compound & symmetry & system & method & remark & Fermi contact contribution to the ⁵¹V hyperfine coupling [MHz] & b(⁵¹V) (A$_{∥}$ = a + 2b) [MHz] \\
\hline
4H-silicon carbide & P6$_{3}$mc & pair made of a vanadium substitutional on Si and a Cl substitutional on C, 4H polytype, charge +1, spin 3/2, on the quasi-cubic site of C and the quasi-cubic site of Si, about Cs symmetry, nucleus: V with 4 C at 1.98 to 2.43 Å and 1 Cl at 2.35 Å, part of the defect and with the most spin & DFT-HSE06 & transition-metal guests' couplings missed their lab check; the orbital term is left out, and may be large & -69.4 & 28.2 \\
Si (silicon) & - & pair made of vanadium at an interstitial site and Au on a lattice site, charge +1, spin 1/2, about C2v symmetry, nucleus: V with 9 Si at 2.43 to 2.77 Å and 1 Au at 2.75 Å, part of the defect and with the most spin & PBEsol on HSE06 geometries & transition-metal guests' couplings missed their lab check; the ground state is unsure; may be spin-contaminated; the orbital term is left out, and may be large & -91.7 & 30.0 \\